Calculated properties

(110) ZnCdO2 surface (space group P4/mmm), 6.9 Å film | DFT-PBE | mean distance to the nearest neighbour 2.196 Å | distance between the film's outermost nuclei 4.804 Å | shortest distance between two atoms 2.089 Å
stannic oxide, (001)-oriented slab, about 8 Å thick, with Nb for the outermost Sn | DFT-PBEsol | mean distance to the nearest neighbour 1.962 Å | height between the outermost atoms 6.600 Å | distance from a replaced site to the nearest atom of the rest of the film 1.883 Å
chromium trichloride, ultrathin sheet | DFT-PBEsol | mean distance to the nearest neighbour 2.324 Å | height between the outermost atoms 2.640 Å | lattice constant a 5.933 Å | mean distance from Cl to its 2 nearest neighbours 2.324 Å
white tin (tin), (100) face, 8.9 Å film | DFT-PBE | mean distance to the nearest neighbour 3.071 Å | distance between the film's outermost nuclei 5.983 Å | shortest distance between two atoms 3.068 Å